| compound | symmetry | method | heat of formation [eV per atom] |
|---|---|---|---|
| Sn3In6Te11Se | Cm | rev-vdW-DF2 | -0.3 |
| cubic LiHfRhGe | F-43m | DFT (r2SCAN) | -0.8 |
| rhombohedral Mg$_{2}$ZrSnO$_{6}$ | R3 | DFT (PBEsol) | -2.7 |
| orthorhombic SrCa$_{3}$Rh$_{2}$Ag$_{2}$N$_{2}$ | Fmmm | vdW-DF2 | -0.8 |